First-principles data

MACE-MPA-0 (machine-learned potential) gives a (010)-oriented surface of CoNiB [Ima2] (4.9 Å thick) a surface energy of 2.94 J/m^2.

r2SCAN gives Ag2MgGeS4 [Ama2] (remark: doubtful: it includes the strain energy of another functional's geometry) an enthalpy of formation of -0.65 eV per atom.

TPSS predicts that Fe2Co3Ni3 [P-4m2] (remark: doubtful: it includes the strain energy of another functional's geometry) has an enthalpy of formation of -0.05 eV per atom.

HSE06@PBE gives a (110)-oriented surface of cubic strontium fluoride (12.2 Å thick) a calculated bandgap of 7.47 eV.